Computed values

CaHgPb (#186) by anisotropic Eliashberg theory in PBEsol => superconducting critical temperature T_c (anisotropic Migdal–Eliashberg) 0.0 K
BaIrP (#198) by anisotropic Eliashberg theory in PBEsol => superconducting critical temperature T_c (anisotropic Migdal–Eliashberg) 0.0 K
NaCu2S2 (#164) by anisotropic Eliashberg theory in PBEsol => superconducting critical temperature T_c (anisotropic Migdal–Eliashberg) 0.0 K
Ta2RuH (#140) by anisotropic Eliashberg theory in PBEsol => superconducting critical temperature T_c (anisotropic Migdal–Eliashberg) 10.4 K
Li4CuAs2 (#160) by anisotropic Eliashberg theory in PBEsol => superconducting critical temperature T_c (anisotropic Migdal–Eliashberg) 0.0 K
PdCuBe2 (#225) by anisotropic Eliashberg theory in PBEsol => superconducting critical temperature T_c (anisotropic Migdal–Eliashberg) 1.0 K
LuScS2 (#59) by anisotropic Eliashberg theory in PBEsol => superconducting critical temperature T_c (anisotropic Migdal–Eliashberg) 6.0 K
Ta3AlC2 MAX phase by anisotropic Eliashberg theory in PBEsol => superconducting critical temperature T_c (anisotropic Migdal–Eliashberg) 0.0 K
Ti3Nb3HgIn (#99) by anisotropic Eliashberg theory in PBEsol => superconducting critical temperature T_c (anisotropic Migdal–Eliashberg) 0.5 K
Cu2SeS (P3m1) by anisotropic Eliashberg theory in PBEsol => superconducting critical temperature T_c (anisotropic Migdal–Eliashberg) 1.7 K
Ba2PdHg (#38) by anisotropic Eliashberg theory in PBEsol => superconducting critical temperature T_c (anisotropic Migdal–Eliashberg) 0.3 K
YCo2B2C (I4/mmm) by anisotropic Eliashberg theory in PBEsol => superconducting critical temperature T_c (anisotropic Migdal–Eliashberg) 0.1 K
Ti2Cu2SiP (Pmc21) by anisotropic Eliashberg theory in PBEsol => superconducting critical temperature T_c (anisotropic Migdal–Eliashberg) 0.0 K
CaPdH (#123) by anisotropic Eliashberg theory in PBEsol => superconducting critical temperature T_c (anisotropic Migdal–Eliashberg) 0.2 K
PaPt3 (#194) by anisotropic Eliashberg theory in PBEsol => superconducting critical temperature T_c (anisotropic Migdal–Eliashberg) 0.0 K
Mo3B2 (#127) by anisotropic Eliashberg theory in PBEsol => superconducting critical temperature T_c (anisotropic Migdal–Eliashberg) 5.1 K
Sc2ZrC2 (#166) by anisotropic Eliashberg theory in PBEsol => superconducting critical temperature T_c (anisotropic Migdal–Eliashberg) 0.0 K
CuIn2 (#225) by anisotropic Eliashberg theory in PBEsol => superconducting critical temperature T_c (anisotropic Migdal–Eliashberg) 0.0 K
Ti2Al3 (#43) by anisotropic Eliashberg theory in PBEsol => superconducting critical temperature T_c (anisotropic Migdal–Eliashberg) 0.0 K
TaRu3B (#221) by anisotropic Eliashberg theory in PBEsol => superconducting critical temperature T_c (anisotropic Migdal–Eliashberg) 0.0 K
palladium monohydride (PdH) (#186) by anisotropic Eliashberg theory in PBEsol => superconducting critical temperature T_c (anisotropic Migdal–Eliashberg) 5.4 K [experiment: PdH (phase not stated): superconducting temperature 8.8 K (stoichiometric, zero pressure)]
HfTc2Sb (#225) by anisotropic Eliashberg theory in PBEsol => superconducting critical temperature T_c (anisotropic Migdal–Eliashberg) 0.0 K
Ra3Ba (#221) by anisotropic Eliashberg theory in PBEsol => superconducting critical temperature T_c (anisotropic Migdal–Eliashberg) 0.0 K
ZrTcGa (Imma) by anisotropic Eliashberg theory in PBEsol => superconducting critical temperature T_c (anisotropic Migdal–Eliashberg) 1.0 K
LiCaPd2Sb2 (#164) by anisotropic Eliashberg theory in PBEsol => superconducting critical temperature T_c (anisotropic Migdal–Eliashberg) 3.4 K
NaCaPt2P2 (Imm2) by anisotropic Eliashberg theory in PBEsol => superconducting critical temperature T_c (anisotropic Migdal–Eliashberg) 5.2 K
SrRu2As2 (#139) by anisotropic Eliashberg theory in PBEsol => superconducting critical temperature T_c (anisotropic Migdal–Eliashberg) 0.8 K
TaRuRh2 (#123) by anisotropic Eliashberg theory in PBEsol => superconducting critical temperature T_c (anisotropic Migdal–Eliashberg) 0.6 K
SrLa4Cd2 (#139) by anisotropic Eliashberg theory in PBEsol => superconducting critical temperature T_c (anisotropic Migdal–Eliashberg) 5.9 K
half-Heusler ZrRuSb by anisotropic Eliashberg theory in PBEsol => superconducting critical temperature T_c (anisotropic Migdal–Eliashberg) 6.0 K
ScAlB4 (#191) by anisotropic Eliashberg theory in PBEsol => superconducting critical temperature T_c (anisotropic Migdal–Eliashberg) 0.0 K
GaAl (#194) by anisotropic Eliashberg theory in PBEsol => superconducting critical temperature T_c (anisotropic Migdal–Eliashberg) 4.3 K